Calculated properties

- pristine p(2×2)-reconstructed Si(100) with buckled dimers, Cl atom (bonded to Si of the surface) of the adsorbed product of the step HfCl4 → HfCl3* + Cl*, adsorbed at an areal density of 0.85/nm²: r2SCAN+rVV10 (remark: the product may have lower forms) bond length Cl-Si (to the surface) 2.08 Å, height above the adsorbate-free surface's top heavy atom 1.6 Å
- In-Ga-Zn oxide (amorphous, 2:1:2 metal atomic ratio), Zn atom (bonded to 4 O; 3.54 Å from the defect) at an O vacancy holding one H (charge +1; as H on metal; the missing O was bonded to 3 In; nearest metals In at 2.1 Å, In at 2.1 Å, In at 2.6 Å, In at 3.3 Å and Zn at 3.5 Å): DFT-r2SCAN (remark: not checked against measurements; a learned potential made the glass; without the cell's charged background, about 0.2 eV higher per unit of positive charge; with the core hole its sign may differ) initial-state Zn 1s binding-energy shift (relative to its element's mean in the defect-free film) 0.12 eV, initial-state Zn 1s binding-energy shift (relative to the same atom without the defect) 0.03 eV
- 180° domain wall on the (010) plane of Pca2_1 ZrO2, with the tetragonal pattern kept and the polar layers in register: HSE06 on r2SCAN+rVV10 geometries (remark: not checked against measurements) calculated band gap (of a single domain, on the supercell's k-mesh) 5.53 eV, calculated band gap (with the walls, on the supercell's k-mesh) 5.53 eV, valence band edge relative to a single domain's 0.03 eV, conduction band edge relative to a single domain's 0.03 eV
- monoclinic HfO2 [P2_1/c], point defect Hf_i, net spin moment: 0 μB for charge 0, 1 μB for charge -1: DD-r2SCAN + one-dimensional multiphonon theory with HSE06 coupling (remark: a lower electronic state was found; from an extrapolated curve; near or past the s-wave limit, so it only shows fast capture; such values missed their lab check badly, and real capture can be far faster) direct multiphonon capture cross-section at 300 K (electron capture at charge 0) 5.6e-14 cm²
- substitutional P (on Ti) at the (131) twin interface in Strukturbericht C54 TiSi2, 1.37 solute atoms per square nanometre, a-axis shortest, c-axis longest: RPBE (remark: not checked against measurements) segregation energy from the same sort of site in bulk TiSi2 (negative if bound) (most stable site) -1.06 eV
- amorphous SiO2 with 4.1 OH per nm², reaction O-H* + ZrCp(NMe2)3 → O-Zr(NMe2)3* + CpH (ZrCp(NMe2)3 = (cyclopentadienyl)tris(dimethylamido)zirconium), 1.45 nm² cell: rev-vdW-DF2//r2SCAN+rVV10 (remark: not checked against measurements; includes a surface proton's move; one patch of a glass that a learned potential made; the slab has a lower form) reaction energy (from the separated reactants to the adsorbed products) -0.94 eV, reaction energy (from the separated reactants to the separated products) -0.63 eV, desorption energy of the gaseous product 0.30 eV
- substitutional N on an O site with added H near the amorphous Al2O3/amorphous InGaZn4O7 interface, a-InGaZn4O7 side of interface 1, d = 6.4 Å: DFT-r2SCAN (remark: one site in one model; the glass itself may hold the carrier; includes a wider rearrangement of the stack; its depth differs with its charge; the same calculation in HSE06 missed its lab check) transition level above valence band of amorphous InGaZn4O7 (+4/+3) 0.11 eV, transition level above valence band of amorphous InGaZn4O7 (+3/0) 0.38 eV
- a bilayer of α-In2Se3 (fourfold side down) on α-In2Se3 (fourfold side up) sliding from AcBbA BcCaB to AcBbA CaAbC stacking, at -1% biaxial strain, sites lettered from the bottom, anions in capitals: optB86b-vdW (remark: not checked against measurements; a layer's own planes slip at some shifts, so it may keep its form only by symmetry; sensitive to the choice of valence shells; a change to the β form may be easier than sliding) sliding barrier 19.45 meV per unit cell, sliding barrier per area 1.399 meV/Å²